First-principles data

Task: estimate the HSE06 ΔSCF result for a Si atom (bonded to 2 O at 1.61 to 1.62 Å, 1 Cl at 2.04 Å and 1 Si at 2.36 Å; bonded to the added Cl; 0.8 Å into the Si from the interface) at a regular Si-Si bond with added Cl (charge 0; spin moment 1 μB; 1.0 Å into the Si from the interface) in a stack of SiO2/Si(001) (model 2) (remark: atoms' shifts narrowly missed their lab check; one small model of the interface; the mean of any spin-split line; the named bond stays whole, and another breaks; the frozen core made Si's shifts 12% too large in test molecules).
Answer: ΔEB(Si 2p) relative to the same atom in the defect-free system 0.76 eV